Calculated properties

Task: estimate the SCAN result for trigonal ScGaAl2N4 (P3m1) (uniaxial [0001] strain of -1.5%).
Answer: energy relative to the unstrained cell 2.174 meV/atom and uniaxial stress, positive in tension -3.834 GPa

Q: What does PBEsol give for rock-salt gallium nitride (ε_biax = +4.5% in the (110) plane, all other strains zero)?
A: The energy relative to the unstrained cell is 61.12 meV/atom and the mean in-plane stress, positive in tension is 20.75 GPa.

Task: estimate the r2SCAN result for anatase (titanium dioxide) (uniaxial [001] strain of +1.6%).
Answer: energy relative to the unstrained cell 1.065 meV/atom and uniaxial stress, positive in tension 1.866 GPa

Q: What does r2SCAN give for orthorhombic Ga5AlP4Sb2 (Pmm2) (ε_biax = +1.5% in the (001) plane, all other strains zero)?
A: The energy relative to the unstrained cell is 5.281 meV/atom and the mean in-plane stress, positive in tension is 2.381 GPa.

Task: estimate the PBEsol result for rhombohedral KNa2LaI6 (R3) (ε_biax = +1.5% in the (0001) plane, all other strains zero).
Answer: energy relative to the unstrained cell 1.554 meV/atom and mean in-plane stress, positive in tension 0.381 GPa

Q: What does PET-MAD-S 1.6 (machine-learned potential) give for cubic cadmium sulfide (F-43m) ([110]–[001] shear strain: +1.5%)?
A: The energy relative to the unstrained cell is 0.460 meV/atom and the shear stress is 0.364 GPa.

Task: estimate the MACE-MPA-0 (machine-learned potential) result for ScAlN2 (R-3m) (+3% biaxial strain in the (0001) plane, other dimensions held).
Answer: energy relative to the unstrained cell 30.02 meV/atom and mean in-plane stress, positive in tension 15.03 GPa

Task: estimate the BEEF-vdW result for indium vanadate-V (biaxially strained by +3% in the (001) plane).
Answer: energy relative to the unstrained cell 12.82 meV/atom and mean in-plane stress, positive in tension 5.741 GPa

Q: What does PET-OMAD-S (machine-learned potential) give for Al2NP (P3m1) (-1% biaxial strain in the (0001) plane)?
A: The energy relative to the unstrained cell is 1.846 meV/atom and the mean in-plane stress, positive in tension is -2.001 GPa.

Task: estimate the MACE-MPA-0 (machine-learned potential) result for rhombohedral In3Ga2As4Sb (R3m) (ε_biax = +2% in the (0001) plane, all other strains zero).
Answer: energy relative to the unstrained cell 7.690 meV/atom and mean in-plane stress, positive in tension 2.073 GPa

Q: What does PBEsol give for γ-silicon nitride (Fd-3m) (uniaxial [111] strain of +4.5%)?
A: The energy relative to the unstrained cell is 35.93 meV/atom and the uniaxial stress, positive in tension is 30.23 GPa.

Task: estimate the MACE-MPA-0 (machine-learned potential) result for cubic perovskite CsYbCl3 (uniaxial [110] strain of +1.6%).
Answer: energy relative to the unstrained cell 0.921 meV/atom and uniaxial stress, positive in tension 0.570 GPa

Task: estimate the LAK result for C54 RuAl2 (uniaxial [010] strain of -1.5%).
Answer: energy relative to the unstrained cell 3.197 meV/atom and uniaxial stress, positive in tension -4.918 GPa

Task: estimate the PET-OMat-S (machine-learned potential) result for B20 cobalt monosilicide (P213) (uniaxial [110] strain of +1.2%).
Answer: energy relative to the unstrained cell 1.443 meV/atom and uniaxial stress, positive in tension 3.480 GPa

Q: What does PBEsol give for triclinic ZnAl2SeTe3 (P1) (uniaxial [001] strain of -2.25%)?
A: The energy relative to the unstrained cell is 2.503 meV/atom and the uniaxial stress, positive in tension is -1.259 GPa.

Task: estimate the HSEsol result for alpha-ThSi2-type lanthanum digermanide (uniaxial [001] strain of +1.5%).
Answer: energy relative to the unstrained cell 1.429 meV/atom and uniaxial stress, positive in tension 1.552 GPa

Task: estimate the PBEsol result for chalcopyrite cadmium silicon arsenide (I-42d) ([110]–[001] shear strain: +1.5%).
Answer: energy relative to the unstrained cell 0.732 meV/atom and shear stress 0.661 GPa

Task: estimate the optPBE-vdW result for orthorhombic YSc2InN4 (Pmm2) (biaxially strained by -1% in the (010) plane).
Answer: energy relative to the unstrained cell 2.993 meV/atom and mean in-plane stress, positive in tension -3.674 GPa

Q: What does rVV10 give for rhombohedral Mo2SSeTe2 (R3m) (biaxially strained by -1.2% in the (0001) plane)?
A: The energy relative to the unstrained cell is 3.612 meV/atom and the mean in-plane stress, positive in tension is -2.146 GPa.

Task: estimate the MACE-MPA-0 (machine-learned potential) result for tetragonal magnesium boron nitride (P4/mmm) (biaxially strained by -0.8% in the (001) plane).
Answer: energy relative to the unstrained cell 0.872 meV/atom and mean in-plane stress, positive in tension -1.621 GPa

Q: What does PBEsol give for tetragonal CuAgHgSnS4 (I-4) (biaxially strained by +2.25% in the (001) plane)?
A: The energy relative to the unstrained cell is 3.817 meV/atom and the mean in-plane stress, positive in tension is 1.220 GPa.

Q: What does PBEsol give for rhombohedral Pb2CdSnSe4 (R3m) (uniaxial [0001] strain of +1.6%)?
A: The energy relative to the unstrained cell is 1.018 meV/atom and the uniaxial stress, positive in tension is 0.788 GPa.

Q: What does WC give for rock-salt sodium chloride (Fm-3m) (ε_biax = +2.4% in the (110) plane, all other strains zero)?
A: The energy relative to the unstrained cell is 3.658 meV/atom and the mean in-plane stress, positive in tension is 1.289 GPa.

Q: What does N12 give for rock-salt SnTe (Fm-3m) (+2% biaxial strain in the (111) plane, other dimensions held)?
A: The energy relative to the unstrained cell is 6.574 meV/atom and the mean in-plane stress, positive in tension is 1.713 GPa.